{"formula": "gas-phase reaction MoO2Br2 + Si(OH)(NH2)3 → MoO2(OSi(NH2)3)Br + HBr", "case": "second reactant: a molecular model of a silanol on nitride; surface modeled: silicon nitride", "xc": "ωB97X-D3(BJ)", "remark": "the new group bends back onto the metal, which a surface may not allow", "ΔSr(T = 298 K, P = 1 bar) [J/(mol K)]": -41.6, "ΔZPE_rxn [kJ mol⁻¹]": -8.1}
{"formula": "the gas-phase reaction Hf(N(CH3)2)3Cp + HOSiH2OSiH2OH → Hf(OSiH2OSiH2OH)(N(CH3)2)3 + CpH", "case": "second reactant: a molecular model of a pair of neighbouring silanols; surface modeled: silica", "xc": "ωB97X-D3(BJ)", "remark": "the new group bends back onto the metal, which a surface may not allow; a species has a lower, rearranged form", "ΔSr(T = 298 K, P = 1 bar) [J/(mol K)]": -15.9, "ΔZPE_rxn [kJ mol⁻¹]": -2.6}
{"formula": "the gas-phase protolysis CoCp2 + N2H4 → Co(NH2NH)Cp + CpH", "xc": "ωB97X-D3(BJ)", "ΔSr(T = 298 K, P = 1 bar) [J/(mol K)]": 21.9, "ΔZPE_rxn [kJ mol⁻¹]": 0.5}
{"formula": "the gas-phase abstraction ReF6 + SiH3 → ReF5 + SiH3F", "xc": "ωB97X-D3(BJ)", "ΔSr(T = 298 K, P = 1 bar) [J/(mol K)]": 11.1, "ΔZPE_rxn [kJ mol⁻¹]": 11.0}
{"formula": "gas-phase silylation Mo(CH2CHCH2)Cp(CO)2 + Si2H6 → Mo(SiH3)Cp(CO)2 + SiH3CH2CHCH2", "xc": "ωB97X-D3(BJ)", "ΔSr(T = 298 K, P = 1 bar) [J/(mol K)]": 41.7, "ΔZPE_rxn [kJ mol⁻¹]": -2.4}
{"formula": "gas-phase oxidative addition Ru(cod)(CO)2 + SiH4 → RuH(SiH3)(cod)(CO)2", "case": "cod: 1,5-cyclooctadiene", "xc": "ωB97X-D3(BJ)", "remark": "the path may end in a higher isomer of the product", "ΔSr(T = 298 K, P = 1 bar) [J/(mol K)]": -164.3, "ΔZPE_rxn [kJ mol⁻¹]": 12.3}
{"formula": "the gas-phase protolysis Rh(cod)Cp + HI → Rh(cod)I + CpH", "case": "cod: 1,5-cyclooctadiene", "xc": "ωB97X-D3(BJ)", "ΔSr(T = 298 K, P = 1 bar) [J/(mol K)]": 39.5, "ΔZPE_rxn [kJ mol⁻¹]": 9.9}
{"formula": "reaction of B(CH3)3 with HCOOH to form B(CH3)2(OCHO) and CH4 in the gas phase", "xc": "ωB97X-D3(BJ)", "ΔSr(T = 298 K, P = 1 bar) [J/(mol K)]": -20.3, "ΔZPE_rxn [kJ mol⁻¹]": -0.5}
{"formula": "gas-phase formation of GeH3Cl and SiH3Cl from GeH4 and SiH2Cl2 via ligand exchange", "xc": "ωB97X-D3(BJ)", "ΔSr(T = 298 K, P = 1 bar) [J/(mol K)]": 10.5, "ΔZPE_rxn [kJ mol⁻¹]": 1.7}
{"formula": "gas-phase abstraction from AlF3 by SiCl3 to form AlF2 and SiCl3F", "xc": "ωB97X-D3(BJ)", "ΔSr(T = 298 K, P = 1 bar) [J/(mol K)]": -0.6, "ΔZPE_rxn [kJ mol⁻¹]": 0.4}
{"formula": "the gas-phase reaction MoOCl4 + C6H5OH → Mo(OC6H5)(OH)Cl4", "case": "second reactant: a molecular model of a phenolic hydroxyl; surface modeled: an oxidised carbon mask, or a resist", "xc": "ωB97X-D3(BJ)", "ΔSr(T = 298 K, P = 1 bar) [J/(mol K)]": -170.5, "ΔZPE_rxn [kJ mol⁻¹]": 2.2}
{"formula": "gas-phase reaction CH3CH2OH + Si(OH)3(Si(OH)3) → SiH(OH)3 + Si(OH)3(OCH2CH3)", "case": "second reactant: a molecular model of an oxygen vacancy, which is an Si-Si bond; surface modeled: silica", "xc": "ωB97X-D3(BJ)", "ΔSr(T = 298 K, P = 1 bar) [J/(mol K)]": 10.8, "ΔZPE_rxn [kJ mol⁻¹]": -2.7}
{"formula": "reaction of SiH3N(CH3)2 with HCl to form SiH2ClN(CH3)2 and H2 in the gas phase", "xc": "ωB97X-D3(BJ)", "ΔSr(T = 298 K, P = 1 bar) [J/(mol K)]": -30.3, "ΔZPE_rxn [kJ mol⁻¹]": -5.6}
{"formula": "gas-phase ligand substitution of TiI4 with SiH3N(CH3)2, giving Ti(N(CH3)2)I3 and releasing SiH3I", "xc": "ωB97X-D3(BJ)", "ΔSr(T = 298 K, P = 1 bar) [J/(mol K)]": 10.7, "ΔZPE_rxn [kJ mol⁻¹]": -1.5}
{"formula": "insertion NbCl5(g) + SiCl2(g) → Nb(SiCl3)Cl4(g)", "xc": "ωB97X-D3(BJ)", "ΔSr(T = 298 K, P = 1 bar) [J/(mol K)]": -171.2, "ΔZPE_rxn [kJ mol⁻¹]": 6.3}
{"formula": "gas-phase protolysis Ir(C2H4)2Cp + CH3OH → Ir(C2H4)2(CH3O) + CpH", "xc": "ωB97X-D3(BJ)", "ΔSr(T = 298 K, P = 1 bar) [J/(mol K)]": 21.9, "ΔZPE_rxn [kJ mol⁻¹]": -4.8}
{"formula": "gas-phase abstraction from PtCl2(CO)2 by CH3 to form PtCl(CO)2 and CH3Cl", "xc": "ωB97X-D3(BJ)", "ΔSr(T = 298 K, P = 1 bar) [J/(mol K)]": 30.4, "ΔZPE_rxn [kJ mol⁻¹]": 13.2}
{"formula": "the gas-phase ligand exchange Rh(acac)(cod) + SiH2Cl2 → Rh(cod)Cl + SiH2ClOC(CH3)(CHC(CH3)(O))", "case": "acac: acetylacetonate, cod: 1,5-cyclooctadiene", "xc": "ωB97X-D3(BJ)", "ΔSr(T = 298 K, P = 1 bar) [J/(mol K)]": 30.7, "ΔZPE_rxn [kJ mol⁻¹]": 0.7}
{"formula": "gas-phase addition of NH3 to MoO2I2 to form MoO(NH2)(OH)I2", "xc": "ωB97X-D3(BJ)", "ΔSr(T = 298 K, P = 1 bar) [J/(mol K)]": -140.9, "ΔZPE_rxn [kJ mol⁻¹]": 6.0}
{"formula": "gas-phase ligand exchange Cu(iPr-amd) + SiH3N(CH3)2 → Cu(N(CH3)2) + SiH3N(C(CH3)(NCH(CH3)2))(CH(CH3)2)", "case": "iPr-amd: N,N'-diisopropylacetamidinate", "xc": "ωB97X-D3(BJ)", "ΔSr(T = 298 K, P = 1 bar) [J/(mol K)]": -8.7, "ΔZPE_rxn [kJ mol⁻¹]": 1.9}
{"formula": "the gas-phase ligand exchange RhCl3 + Al(C2H5)3 → Rh(C2H5)Cl2 + Al(C2H5)2Cl", "xc": "ωB97X-D3(BJ)", "remark": "a ground state's spin is unsure", "ΔSr(T = 298 K, P = 1 bar) [J/(mol K)]": -5.3, "ΔZPE_rxn [kJ mol⁻¹]": 4.3}
{"formula": "the gas-phase ligand exchange ZrCl4 + SiH3N(CH3)2 → Zr(N(CH3)2)Cl3 + SiH3Cl", "xc": "ωB97X-D3(BJ)", "ΔSr(T = 298 K, P = 1 bar) [J/(mol K)]": 4.2, "ΔZPE_rxn [kJ mol⁻¹]": -1.4}
{"formula": "gas-phase reaction Hf(CH3O)(MeCp)2(CH3) + Si(OH)(NH2)3 → Hf(OSi(NH2)3)(MeCp)2(CH3) + CH3OH", "case": "second reactant: a molecular model of a silanol on nitride; surface modeled: silicon nitride", "xc": "ωB97X-D3(BJ)", "ΔSr(T = 298 K, P = 1 bar) [J/(mol K)]": -29.6, "ΔZPE_rxn [kJ mol⁻¹]": 1.2}
{"formula": "gas-phase formation of Al(C2H5)(CH3)2 and ZnH(C2H5) from AlH(CH3)2 and Zn(C2H5)2 via ligand exchange", "xc": "ωB97X-D3(BJ)", "ΔSr(T = 298 K, P = 1 bar) [J/(mol K)]": -1.9, "ΔZPE_rxn [kJ mol⁻¹]": -0.4}